First-principles data

- Ru2Co2NiSi10 (space group Cm): MACE-MPA-0 (machine-learned potential) bulk modulus K 168 GPa
- Cu2CoNi (space group I-4m2): PET-OMat-S (machine-learned potential) bulk modulus K 172 GPa
- Li4SrSe2I2 (space group P4/mmm): PBE+D3 bulk modulus K 25 GPa
- ZnTiCSe (space group R3m): SevenNet-l3i5 (machine-learned potential) bulk modulus K 46 GPa
- WZ InAs: DFT-PBEsol bulk modulus K 56 GPa [experiment: InAs (4-coordinated, F-43m): bulk modulus 59.2 GPa]
- Al2PAs (space group P-4m2): PET-OMat-S (machine-learned potential) bulk modulus K 74 GPa
- Fe3Co2Pt (space group P-3m1): EAM (force field) bulk modulus K 229 GPa
- Ca2ZnAs2 (space group I4/mmm): PET-OMAD-S (machine-learned potential) (remark: doubtful: the cell is unstable against strain in DFT) bulk modulus K 37 GPa